α-cristobalite SiO2(101) with 4.9 single silanols per nm², band of the bend of OH bonded to Si (mixed with the Si-O stretch of OH bonded to Si; motion of the slab's own bonds; the higher in wavenumber of 2 such; one mode per cell) at the reacting site after the step Mg-O-H* + HfCl4 → Mg-O-HfCl3* + HCl (earlier: MgCp2 binds at O-H and loses Cp as CpH, then H2O replaces the grafted group's Cp with OH, releasing CpH), 1.6 nm² cell by DFT (PBEsol) (remark: not checked against measurements; the product may have lower forms; rough, from few k-points) -> infrared intensity (per cell, summed over both in-plane directions) 18 km/mol